First-principles data

Compound	Space group	Case	Functional	Result
ScCu2GaO4	P-3m1, trigonal	-	DFT (PBEsol)	electron effective mass 0.47 electron masses
NbTi3O8	P2/m, monoclinic	(010) plane strained biaxially by +1%	vdW-DF-cx	volume 11 Å³ per atom